{"compound": "trigonal Sr2CdO3 (10-10)", "space_group": "P-3m1", "system": "film thickness 9.2 Å", "method": "r2SCAN", "electron affinity [eV]": 2.2}
{"compound": "trigonal Y3PtAuAgIn3", "space_group": "P3", "system": "neutral platinum interstitial, 27-atom cell, μi = μi(pure element)", "method": "r2SCAN", "formation energy [eV]": 0.9}
{"compound": "monoclinic AgCrP2S6", "space_group": "P2/c", "method": "rVV10", "remark": "not the ground state", "net magnetic moment [μB/atom]": 0.3}
{"compound": "trigonal ordered In0.5Ga0.5Se", "space_group": "P3m1", "system": "freestanding sheet, 2-layer", "method": "r²SCAN+D3(BJ)", "mean distance to the nearest neighbour [Å]": 2.555, "height between the outermost atoms [Å]": 13.34, "mean spacing of the layers [Å]": 8.157}
{"compound": "trigonal Y2Pt4InGa", "space_group": "P-3m1", "method": "SevenNet-l3i5 (machine-learned potential)", "shear modulus (Hill average) [GPa]": 29.74, "Young's modulus (Hill average) [GPa]": 82.49, "elastic constant C11 [GPa]": 165.4, "elastic constant C12 [GPa]": 122.2, "elastic constant C13 [GPa]": 94.07, "elastic constant C33 [GPa]": 149.1}
{"compound": "rhombohedral Mg2Zn3S4Te (11-20)", "space_group": "R3m", "system": "film thickness 7.9 Å", "method": "WC", "ionization energy [eV]": 5.6}
{"compound": "trigonal LaAu2ZnAl2", "space_group": "P-3m1", "method": "PBEsol", "bulk modulus [GPa]": 97}
{"compound": "monoclinic ordered Na0.875Li0.125O", "space_group": "C2/m", "method": "PBEsol", "calculated band gap [eV]": 1.9}